| Compound | System | Method | Remark | Eth (thermochemical, 0 K) [eV] |
|---|---|---|---|---|
| gas-phase reaction e + PH2(SiH3) → PH(SiH3) + H⁺ + 2e | - | r²SCAN-D4//ωB97X-D3(BJ) | not checked against measurements | 16.93 |
| the gas-phase ion-pair formation e⁻ + GaMe2(SMe) → GaMe2⁺ + SMe⁻ + e⁻ | - | PBE0-D3(BJ)//ωB97X-D3(BJ) | not checked against measurements | 7.73 |
| electron-impact fragmentation of Ca(OH)2 gas into the positive ion Ca(OH)⁺ and the negative ion OH⁻ | - | B2GP-PLYP-D3(BJ)//ωB97X-D3(BJ) | not checked against measurements | 8.37 |
| gas-phase dissociative electron attachment e⁻ + Ru(EtCp)Me → RuMe + EtCp⁻ | - | r²SCAN-D4//ωB97X-D3(BJ) | not checked against measurements | 2.23 |
| gas-phase dissociative electron attachment e⁻ + Co(MeCp) → Co + MeCp⁻ | - | ωB97M-V//ωB97X-D3(BJ) | not checked against measurements; unsure, as CCSD(T) disagrees | 1.32 |
| reaction HfI4(g) + e⁻ → HfI3(g) + I⁻(g) | - | B2GP-PLYP-D3(BJ)//ωB97X-D3(BJ) | not checked against measurements | 0.99 |
| gas-phase ion-pair formation e⁻ + Me2SO → CH3SO⁻ + CH3⁺ + e⁻ | parent molecule: dimethyl sulfoxide | PBE0-D3(BJ)//ωB97X-D3(BJ) | not checked against measurements | 11.30 |
| the gas-phase dissociative ionization e⁻ + BCl2(OSiH3) → BCl2⁺ + SiH3O + 2 e⁻ | - | B2GP-PLYP-D3(BJ)//ωB97X-D3(BJ) | not checked against measurements | 13.73 |
| gas-phase reaction e + As2H4 → AsH2AsH + H⁺ + 2e | parent molecule: diarsane | B2GP-PLYP-D3(BJ)//ωB97X-D3(BJ) | this method's mean absolute error is over its lab check's limit | 16.54 |
| gas-phase ion-pair formation e⁻ + HfCl(OMe)2 → Hf(OMe)2⁺ + Cl⁻ + e⁻ | - | CCSD(T)//ωB97X-D3(BJ) | not checked against measurements | 7.79 |
| gas-phase dissociative ionization e⁻ + InMeF(dmp) → InF(dmp) + CH3⁺ + 2 e⁻ | dmp: 3-dimethylaminopropyl | r²SCAN-D4//ωB97X-D3(BJ) | not checked against measurements | 12.60 |
| Cl⁻ formation from gaseous BHCl by electron-induced ion-pair dissociation, leaving BH⁺ | - | r²SCAN-D4//ωB97X-D3(BJ) | not checked against measurements | 10.76 |